parallel bilayer of BN midway between Ab Bc and Ab Ca stacking, in-plane lattice strained -2% along both axes, site letters run upward, cations lowercase and anions uppercase by LDA (remark: not checked against measurements) => energy relative to Ab Bc stacking 4.22 meV per unit cell, van der Waals gap (distance between facing atomic planes) 3.270 Å